First-principles data

Formula	Space group	Functional	Remark	Result
LiBa₄CuO₄(CO₃)₂	I-42m	hybrid DFT (HSE06)	-	ΔE_f -2.17 eV per atom
HfNI	R-3m	r2SCAN+rVV10	-	B_0 55 GPa
gadolinium manganese boride (GdMnB₄)	Pbam	DFT (r2SCAN)	the magnetic order is undecided	total magnetic moment per atom 0.85 μB/atom
CuAu-ordered GaAlAs2	P-4m2	r2SCAN+rVV10	-	elongation of the Wulff shape 1; flatness of the equilibrium crystal habit 1.013; area fraction of the dominant facet family in the Wulff shape 62 %; mean surface energy of the equilibrium morphology 0.93 J/m2; energy of formation for a particle 5 nanometres in size -0.348 eV per atom; sphericity Ψ of the equilibrium particle shape 0.92
CuGaOS	P2₁/c	hybrid DFT (HSE06)	-	calculated VBM–CBM gap 1.16 eV
tetragonal Ta₅Si₃	-	DFT (r2SCAN)	-	elongation of the Wulff shape 1; flatness of the equilibrium crystal habit 1.182; area fraction of the dominant facet family in the Wulff shape 29 %; mean surface energy of the equilibrium morphology 2.53 J/m2; energy of formation for a particle 5 nanometres in size -0.307 eV per atom; sphericity Ψ of the equilibrium particle shape 0.97
zirconium tin carbide (Zr₃SnC)	Cmcm	r2SCAN+rVV10	-	ρ_calc 7.12 g cm⁻³; energy above the lowest-energy combination of other phases -19 meV per atom; cohesive energy 6.64 eV per atom; total density of states (TDOS) at E_F 0.50 per eV per atom
HgC₄N₂H₁₄Cl₄	P2₁/c	r2SCAN+D4	-	ρ_calc 2.64 g cm⁻³; energy above the lowest-energy combination of other phases 46 meV per atom
antifluorite Mg₂Ge	Fm-3m	hybrid DFT (HSE06)	-	average volume per atom 21.6 Å³ per atom
bismuth cadmium titanium oxide (Bi₂CdTiO₆)	R3	hybrid DFT (HSE06)	-	calculated min. direct gap 4.12 eV; calculated band gap with SOC 3.53 eV; ρ_calc 8.01 g cm⁻³; energy above the lowest-energy combination of other phases 37 meV per atom
As₂Se₅	Fdd2	DFT (r2SCAN)	-	B_0 8 GPa
gadolinium gold germanide (Gd₂AuGe)	Amm2	DFT (r2SCAN)	-	ΔE_f -0.90 eV per atom